Computed values

harmonic transition-state theory on r²SCAN+rVV10//rev-vdW-DF2 predicts that the reaction of an adsorbed hydrogen atom with Ti(CH<sub>3</sub>)<sub>2</sub>* to produce surface-bound Ti(CH<sub>3</sub>) and CH<sub>4</sub> species on the Si-terminated C49-TiSi<sub>2</sub>(021) facet (unit cell with a < c < b) (remark: the same calculation in rev-vdW-DF2 missed its lab check on barriers; a bond is so stretched that an adsorbate may be little more than its pieces; the barrier may be far too high, as the path may not begin at the reactant's lowest pose; the path may not begin at the reactant's pose) has a log10 of the forward rate constant in s⁻¹ at 200 °C, per site at unit coverages of 0.8, a log10 of the forward rate constant in s⁻¹ at 300 °C, per site at unit coverages of 3.1 and a log10 of the forward rate constant in s⁻¹ at 400 °C, per site at unit coverages of 4.7.
PBE0-D3(BJ) gives the gas-phase reaction Sc(NH2)3 → Sc(NH2)2 + NH2 (remark: not checked against measurements) a bond-breaking enthalpy at 298 K of 412.5 kJ mol⁻¹ and an entropy change of the reaction at 298 K and 1 bar of 165 J/(mol K).
rev-vdW-DF2 gives interstitial H in the subsurface of Si-terminated NiSi<sub>2</sub>(111) (2.0 H/nm², most stable site at depth ≤ 2.58 Å) a height h of H above the top atoms of the bare surface of -2.01 angstrom, a shortest H–Si distance of 1.60 angstrom and a Bader charge on H of -0.57 e.
DFT (LDA) predicts that Ca-Ti co-doped wurtzite GaN with 8.33% Ca and 8.33% Ti on the cation sites ((0001) film, ε<sub>xx</sub> = ε<sub>yy</sub> = -2%, single SQS cell (Ga<sub>40</sub>Ca<sub>4</sub>Ti<sub>4</sub>N<sub>48</sub>)) (remark: the same calculation in r2SCAN+rVV10 missed its lab check) has an ε<sub>xx</sub>^∞ (x ⊥ c) of 6.06 and an ε<sub>∞</sub>,∥ of 6.45.
rev-vdW-DF2 gives an ordered monolayer of the thiol C11H25NS (R-SH → RS* + ½ H2, R = 11-aminoundecyl) on Cu(111) (clean surface) (remark: not checked against measurements; without the metal adatoms that real thiolates bind; a small difference, which magnifies errors) a differential reaction energy per molecule from 3.64 to 4.55 molecules/nm² (negative = favorable) of -2.0 eV and a differential reaction energy per molecule from 4.55 to 5.21 molecules/nm² (negative = favorable) of -2.0 eV.
TASK predicts that an O vacancy with added N near the interface of orthorhombic Hf0.5Zr0.5O2(100) on amorphous SiO2 (0.7 Å into the orthorhombic Hf0.5Zr0.5O2 from interface 1) (remark: one site in one model; shallow levels aren't counted; includes a wider rearrangement of the stack; its depth differs with its charge) has a stable charge q for E<sub>F</sub> at the VBM of orthorhombic Hf<sub>0.5</sub>Zr<sub>0.5</sub>O<sub>2</sub> of 4 e and an equilibrium defect charge state for E<sub>F</sub> at the orthorhombic Hf<sub>0.5</sub>Zr<sub>0.5</sub>O<sub>2</sub> CBM of -1 e.
LC-ωPBE-D3(BJ)/SMD//B3LYP-D4 with no outer waters predicts that the aqueous equilibrium [Zn(H2O)6]²⁺ + C10H12N2O8⁴⁻ ⇌ [Zn(C10H12N2O8)]²⁻ + 6 H2O (ligand, in any protonation state: ethylenediaminetetraacetate) (remark: the same calculation in ωB97M-V/SMD missed its lab check; the method's mean absolute error on like measurements is 8.8 log units) has a log stability constant (log₁₀ K) at 25 °C of 49.4.
DFT-r2SCAN predicts that an O atom (bonded to 2 Ga and 1 Zn; 2.72 Å from the defect) at interstitial H (charge +1; as a hydroxyl; nearest metals In at 2.6 Å, In at 2.7 Å, Ga at 3.0 Å, Ga at 3.1 Å and Zn at 3.1 Å) in low-density amorphous InGaZnO<sub>4</sub> (5.24 g/cm³) (remark: such values missed their lab check; a learned potential made the glass) has an oxygen-17 quadrupolar coupling C_Q of 4.71 MHz and an asymmetry parameter of the nuclear quadrupole interaction of 0.47.
transition-state theory on optB88-vdW//r²SCAN+rVV10 predicts that the reaction O-H* + Ru(tmm)(CO)3 → O-Ru(CO)3(tmm·H)* (Ru(tmm)(CO)3 = tricarbonyl(trimethylenemethane)ruthenium) at a full inhibitor layer of acetylacetone (enol) (bound by Hacac + OH* → C5H7O2* + H2O; 3.0 per nm²), less one molecule per cell, on hydroxylated m-ZrO<sub>2</sub>(-111) slab carrying 4.5 bridging OH per nm² (supercell area 1.33 nm², p<sub>gas</sub> = 10 Pa) (remark: not checked against measurements; the product can fall back, so it assumes a further step that takes 1 s; the reference layer relaxed to a lower form; with estimated vibrations) has a log10 of the net rate per site in s⁻¹ at 150 °C, for this reaction in the absence of competing ones of -13.9, a log10 of the net rate per site in s⁻¹ at 250 °C, for this reaction in the absence of competing ones of -13.8 and a log10 of the net rate per site in s⁻¹ at 350 °C, for this reaction in the absence of competing ones of -13.7.
DFT-PBEsol gives Co at the (11-23)[1-100] symmetric tilt grain boundary in hcp Ru (one solute atom per 0.83 nm²) (remark: only its sign in r2SCAN was checked against measurements) a change in Griffith work of interfacial separation per solute atom (Rice-Wang, negative if embrittling), solute at the energetically preferred site on either fracture surface of -0.26 eV.
r²SCAN+rVV10 gives a C atom (bonded to H, 2 C and Mg; one of 6 alike) of intact adsorbed MgCp2 on amorphous SiO2 with 4.1 OH per nm² (coverage 0.69 per nm²) (remark: one small patch, and a learned potential made the glass; the surface is metastable, as it has a lower form; partly dissociated, with a bond stretched by over 18%) a length of the C–H bond of 1.08 angstrom, a carbon–carbon bond length of 1.42 angstrom, a length of the C–Mg bond of 2.37 angstrom and a z − z(top heavy atom of the adsorbate-free surface) of -1.2 angstrom.
rev-vdW-DF2//r²SCAN+rVV10 gives the ligand transfer F* + SiHCl(CH3)2 → Cl* + SiHF(CH3)2, which hands Cl to the added Zr atom (originally bonded to 6 F) on β-ZrF<sub>4</sub>(100) with one extra ZrF<sub>4</sub> unit (1.54 nm² slab cell) (remark: not checked against measurements) an adsorption energy before reaction (negative if bound) of -0.56 eV, an overall reaction energy, separated reactants to separated products of -0.06 eV, an energy of the adsorbed product state with respect to the separated reactants of -0.74 eV and a ΔE<sub>des</sub> of the gaseous product of 0.68 eV.
rev-vdW-DF2 predicts that a ferromagnetic Ni(100) slab with one C-for-Ni substitution 1.7 Å below the surface (C shifts off the site during geometry optimization) has a height h of C above the top atoms of the bare surface of 0.36 angstrom, a shift of C from its lattice site of 2.05 angstrom, a shortest C–Ni distance of 1.81 angstrom, a Bader charge on C of -0.58 e, a change in the slab's magnetic moment of -2.4 μB and a maximum atomic displacement d<sub>max</sub> in the host of 0.05 angstrom.
HSE06-D3(BJ)//r²SCAN+rVV10 predicts that the reaction SiH2Cl2(g) → SiHCl2* + H* (dissociative adsorption) at the two atoms of one dimer (bare Ge and bare Ge) on clean Si(001)-2×1, with its top two layers of Ge (2.36 nm² cell) (remark: r2SCAN+rVV10 missed its lab check on barriers) has an E<sub>a</sub> (relative to the adsorbed state) of 0.68 eV, a saddle-point energy relative to the separated reactants of 0.06 eV, an activation energy for the back reaction of 1.88 eV and an energetic span of the reaction path (largest rise from any state to a later one) of 0.68 eV.
DD-PBE0 on HSE06 geometries predicts that C<sub>O</sub> in ferroelectric orthorhombic hafnium oxide (S = 1/2 center of charge +1 and roughly C1 symmetry, on the O site coordinated by 4 Hf at 2.18 Å on average) (remark: the electron may be partly the host's own) has a total spin-up minus spin-down population of the C atoms of 0.64 electrons, a total spin-up minus spin-down population of the Hf atoms of 0.11 electrons and a total spin-up minus spin-down population of the O atoms of 0.25 electrons.
BEEF-vdW on rev-vdW-DF2 geometries predicts that an ordered monolayer of the thiol C18H38S (R-SH → RS* + H*, R = octadecyl, H* on a surface anion) on clean AlN(10-10) surface (surface density 2.59 molecules per nm², 2 in each cell) (remark: not checked against measurements) has a grafting energy per molecule from the vapour onto the ungrafted surface (favourable when negative) of -3.99 eV.
HSE06 on r²SCAN geometries (VASP) predicts that Si on P's site at the intrinsic stacking fault on (111) in GaP (F-43m) (charge -1, relative to its site in the bulk on the polar fault's lower-energy side) (remark: not checked against measurements; uncertain by about 0.005 eV from the potential step across the fault) has a site energy at 0.4 Å from the fault center toward the anion face (hexagonal stacking) of 0.003 eV, a site energy ΔE in a hexagonal (h) stacking environment, 2.8 Å from the centre of the planar defect towards the cation-terminated face of 0.002 eV and a site energy ΔE in a cubic stacking environment, 5.9 Å from the centre of the planar defect towards the cation-terminated face of 0.001 eV.
DFT-r2SCAN predicts that the Σ11 (441)/(-2-25)[1-10] asymmetric tilt grain boundary in bcc W has a largest cavity radius, center to nearest nucleus of 2.20 angstrom.
B3LYP-D4/C-PCM predicts that the second transition state in the aqueous cleavage of the Si-O bond of SiF3-OGe(OH)3 (a cluster model of SiGe's oxide) by HF with H3O⁺ (3 further explicit waters, etchant at 1 mol/L, its parts already together, associative path; at this point: Si-O forms) has a distance between the central Si and the leaving O of 1.724 angstrom, a magnitude of the imaginary frequency ν‡ of 42 cm^-1, an internuclear distance of the nascent Si–O bond of 2.826 angstrom and an angle between the incoming and leaving groups at the reaction center of 77 deg.
RPBE gives Ru<sub>Ta</sub> in α-tantalum (remark: the same calculation in PBEsol missed its lab check) a defect relaxation volume of -5.6 Å^3, a biaxial strain coefficient of the formation energy, (110) plane, tensile strain positive of 65 meV/% and a dE_f/dε (uniaxial stress ∥ [100], tensile ε > 0) of 16 meV/%.
harmonic transition-state theory on optB88-vdW//rev-vdW-DF2 predicts that the elementary step Mo(PF<sub>2</sub>)<sub>2</sub>(PF<sub>3</sub>)* + * → Mo(PF<sub>2</sub>)<sub>2</sub>* + PF<sub>3</sub>* on Mo(110) (remark: the same calculation in rev-vdW-DF2 missed its lab check on barriers; a ligand is bound by another atom than usual; the saddle is mainly another motion than the bond's breaking; a reactant or product has no intact minimum; further bonds break past the saddle) has a log10(k<sub>f</sub>/s⁻¹) at 200 °C of 12.0, a log10(k<sub>f</sub>/s⁻¹) at 300 °C of 12.1 and a log10(k<sub>f</sub>/s⁻¹) at 400 °C of 12.2.
r²SCAN+rVV10 predicts that wurtzite AlN doped with 33.3% La on the cation sites ((0001) film, ε<sub>xx</sub> = ε<sub>yy</sub> = -3%, single SQS cell (Al<sub>32</sub>La<sub>16</sub>N<sub>48</sub>)) has a crystallographic density of 5.046 g/cm^3, an effective polar phonon frequency (⊥ c) of 422 cm^-1 and an ω<sub>eff</sub>,∥ of the polar phonons (∥ c) of 392 cm^-1.
DFT (LDA) predicts that polar orthorhombic (Pca21) ZrO2 with Y on 6.25% of the cation sites and compensating vacancies on 1.56% of the O sites, with the dopants filling adjacent cation planes in turn, normal to the polar phase's c axis (stress-free, Zr30Y2O63 cell) has an a lattice parameter of 5.199 angstrom, a b-axis lattice parameter of 5.040 angstrom and a lattice parameter c of 5.066 angstrom.
LAK on r²SCAN geometries gives 4H-SiC (P63mc) with Te on 6.25% of the Si sites (3.0×10²¹ cm⁻³) (periodic array of neutral dopants, site beside 4 C (quasi-cubic), at the undoped r2SCAN lattice, site symmetry m, no spin-orbit coupling) (remark: not checked against measurements) a computed host E<sub>g</sub> without dopants of 3.008 eV.
r²SCAN + T-matrix and Boltzmann transport predicts that Ga<sub>In</sub> in indium phosphide (neutral point defects, number density 1·10²⁰ cm⁻³) (remark: this method missed its lab check) has a mean phonon relaxation rate due to defect scattering at 0.5 THz of 0.015 ns⁻¹, a mean phonon relaxation rate due to defect scattering at 1 THz of 0.36 ns⁻¹, a mean phonon relaxation rate due to defect scattering at 1.5 THz of 3.8 ns⁻¹, a mean phonon relaxation rate due to defect scattering at 2 THz of 21 ns⁻¹ and a mean phonon relaxation rate due to defect scattering at 3 THz of 71 ns⁻¹.
HSE06//r²SCAN+rVV10 gives the removal of one surface atom as GeH4(g) on initially bare Ge(100), with buckled dimers (p(2×2)), after adsorbing 9.4 H per nm² (1.28 nm² cell) (remark: not checked against measurements; a rebuilt layer, which a real surface needn't reach; an upper bound) a ΔE<sub>removal</sub> at the most favorable site found, with any ligands drawn from the surface of 3.32 eV.
RPBE//rev-vdW-DF2 gives the reaction IrCl* + H* → Ir* + HCl* on Ir(111) (remark: this method puts whole depositions too far uphill) a surface reaction energy ΔE, each adsorbate in its own cell of 2.20 eV.
PBE0-D3(BJ)//ωB97X-D3(BJ) gives the gas-phase dissociative electron attachment e⁻ + Zn(dmae) → Zn + dmae⁻ (dmae: 2-dimethylaminoethoxo) (remark: not checked against measurements) a minimum energy thermochemically required for the reaction at 0 K of -0.03 eV.
DFT (LDA) predicts that Mg/O co-substituted B1-Al<sub>0.67</sub>Sc<sub>0.33</sub>N (Mg on 2.08% of cation sites, O on 2.08% of anion sites) (unstressed, disorder represented by a single Al<sub>31</sub>Sc<sub>16</sub>MgN<sub>47</sub>O quasirandom cell) (remark: the same calculation in r2SCAN+rVV10 missed its lab check) has an energy above the wurtzite phase of -1.4 meV per formula unit.
PBE0-D3(BJ) on r²SCAN+rVV10 geometries gives the reaction Si-C + H2 → Si-H + H-C of one molecule with one Si-C bond in amorphous hydrogenated silicon carbide (a-SiC:H) containing 42 at.% hydrogen (Si<sub>40</sub>C<sub>44</sub>H<sub>60</sub> model) (single typical site, bond length 1.88 Å, first shell of target Si: 4 C, of leaving C: 2 H and 2 Si, angles to the bond at C: 107°, 108°, 111°) (remark: barely checked against measurements; the glass is a bond-switching model; other bonds change too; probably about 0.2 eV too low, to judge by coupled cluster on molecules) a relative TS energy ΔE<sub>TS</sub> (w.r.t. the gas-phase reactant and guest-free glass) of 2.69 eV and a reaction barrier measured from the molecule's most stable state beside the bond of 2.81 eV.
DFT-HSE06 predicts that regular network Zn-O bond near the interface of a-InGaZn<sub>4</sub>O<sub>7</sub> with an a-HfO<sub>2</sub> overlayer (0.2 Å into the amorphous HfO2 from interface 1, total charge 0, reaction: among the atoms of Zn-O + H2O, a step that breaks O-Hf and O-H and forms Ga-O, Zn-O, Zn-O, O-Hf and O-H) (remark: one path at one site in one model; a more direct path may be much lower; an end point may not be fully relaxed; not checked against measurements) has a barrier for the forward reaction of 0.77 eV.
DD-RSH-CAM gives Sr<sub>Si</sub> in 4H-silicon carbide (#186) (at the 2a Wyckoff position with 4 C nearest neighbours, average distance 1.88 Å) a (2+/+) defect level above the top of the valence band of 0.49 eV, a (2+/+) defect level below the bottom of the conduction band of 2.85 eV, a (+/0) defect level above the top of the valence band of 0.96 eV, a donor ionization energy (+/0) of 2.38 eV, an acceptor ionization energy (0/−) of 1.36 eV and a (0/−) defect level below the bottom of the conduction band of 1.98 eV.